Calculated properties

## AuCu3-type LaSn3
LDA results
lowest optical-branch frequency at the BZ center (negative for an imaginary mode): 51.20 1/cm

## Cr2PAs [Pmn21]
MACE-MPA-0 (machine-learned potential) results
lowest optical-branch frequency at the BZ center (negative for an imaginary mode): 123.9 1/cm

## merenskyite (PdTe2), +2% [1-100] uniaxial strain, lateral dimensions fixed
PBEsol results
lowest optical-branch frequency at the BZ center (negative for an imaginary mode): 76.44 1/cm

## InGaPAs [#25], -0.75% (001) biaxial strain
MACE-MPA-0+D3(BJ) (machine-learned potential) results
lowest optical-branch frequency at the BZ center (negative for an imaginary mode): 66.81 1/cm

## SnP [I4mm], -3% biaxial strain in the (001) plane, other dimensions held
PBE results
lowest optical-branch frequency at the BZ center (negative for an imaginary mode): 237.7 1/cm

## SnSi3 [R3m], on the lattice of GeSi3
PBEsol results
lowest optical-branch frequency at the BZ center (negative for an imaginary mode): 37.14 1/cm

## Co2Au [I4/mmm]
SevenNet-0 (machine-learned potential) results
lowest optical-branch frequency at the BZ center (negative for an imaginary mode): 82.24 1/cm

## O3-type NaRuO2, under uniaxial strain of -4.5% in the [0001] direction
PET-OMat-S+D3(BJ) (machine-learned potential) results
lowest optical-branch frequency at the BZ center (negative for an imaginary mode): 204.4 1/cm